1. Au4Pb2AsP2Sb (space group Cm): PBE (remark: doubtful: the cell and its end members may not have kept one structure) enthalpy of mixing ΔH_mix from the Cm end members Au₄Pb₂P₃Sb and Au₄Pb₂As₃Sb 0.158 meV/atom
2. Au4Pb2As2PSb (space group Cm): PBEsol (remark: doubtful: the cell and its end members may not have kept one structure) enthalpy of mixing ΔH_mix from the Cm end members Au₄Pb₂P₃Sb and Au₄Pb₂As₃Sb 4.634 meV/atom